{"compound": "vanadium gold copper carbide (V₄AuCuC₂)", "space_group": "#187", "system": "(112̄0) surface, 4.3 Å slab", "method": "HSE06", "remark": "doubtful: it includes the strain energy of another functional's geometry", "surface energy γ [J/m²]": 2.44}
{"compound": "Pt₅Al intermetallic", "space_group": "#123", "method": "HSE06", "calculated bandgap [eV]": 0.00}
{"compound": "potassium nickel chloride (K₂NiCl₅)", "space_group": "#107", "method": "PBEsol", "magnetic moment [μB/atom]": 0.12}
{"compound": "MgTe", "space_group": "P42/mnm", "method": "r2SCAN", "remark": "doubtful: the cell is unstable against strain in DFT", "elastic stiffness coefficient c11 [GPa]": 6.44, "elastic stiffness coefficient c12 [GPa]": 59.90, "elastic stiffness coefficient c13 [GPa]": 29.58, "elastic stiffness coefficient c33 [GPa]": 63.06, "elastic stiffness coefficient c44 [GPa]": 11.20}
{"compound": "La2CuAl6Si4", "space_group": "R-3m", "system": "(10-11) surface, 3.6 Å film", "method": "HSE06", "calculated bandgap [eV]": 0.00}
{"compound": "NiSeO₃ (nickel selenite)", "space_group": "#62", "system": "neutral Se vacancy defect (Vac_Se), supercell size: 40 atoms", "method": "r2SCAN", "remark": "not the ground state", "net μ_spin per cell [Bohr magnetons]": 20, "largest atomic spin magnetic moment [Bohr magnetons]": 1.815}
{"compound": "(0001) Au₆GeBi₂ surface", "space_group": "#164", "system": "11.6 Å slab", "method": "HSE06", "remark": "doubtful: it includes the strain energy of another functional's geometry", "surface energy γ [J/m²]": 0.59}
{"compound": "ordered BaCoSi₀.₅Ge₀.₅", "space_group": "#74", "method": "SOGGA", "remark": "doubtful: it includes the strain energy of another functional's geometry", "ΔH_mix relative to BaCoSi (P4/nmm) and BaCoGe (P4/nmm) [meV atom⁻¹]": 0.244}